Calculated properties

clean m-HfO2(-111), F atom (bonded to Hf of the surface) of reacted SF4 (split into F3S (on Hf and O) and F (on Hf)), at a coverage of 0.76/nm² | r²SCAN ΔSCF on r²SCAN+rVV10 geometries (remark: not checked against measurements; other products may be lower) | F 1s binding energy shift with respect to the mean F bonded to S in the free SF4 molecule (4 atoms) -4.60 eV | F 1s initial-state CLS relative to the F bonded to S in the free SF4 molecule, mean of 4 such atoms -2.84 eV | final-state (screening) contribution to the F 1s binding-energy shift relative to F bonded to S in gaseous SF4, averaged over 4 such atoms -1.76 eV
TiO2(001) (anatase, hydroxylated, terminal OH at 4.7 nm⁻²), F atom (bonded to Ti of the surface; one of 2 alike) of reacted NF3 (split into NO (with O from the slab, with no bond to the surface) and 3 × F (on Ti)), at a coverage of 0.78/nm² | PBEsol ΔSCF on r²SCAN+rVV10 geometries (remark: not checked against measurements; the real surface's full reconstruction is left out; other products may be lower) | F 1s binding energy minus that of F bonded to N in gaseous NF3 -4.88 eV
H–Si(100)(2×1) with one Si–H bond per dimer atom, F atom (in C5HCuF6O2; bonded to C; one of 6 alike) of the adsorbed product of the step Si-H* + Cu(hfac)2 → Si-Cu(hfac)* + Hhfac, at a coverage of 0.85/nm² | r²SCAN ΔSCF on r²SCAN+rVV10 geometries (remark: not checked against measurements; the product may have lower forms) | F 1s binding energy minus that of F bonded to H in gaseous HF -1.60 eV | initial-state component of the F 1s binding energy shift with respect to F bound to H in gaseous HF 1.03 eV | final-state contribution to the F 1s core-level shift relative to F bonded to H in gas-phase HF -2.63 eV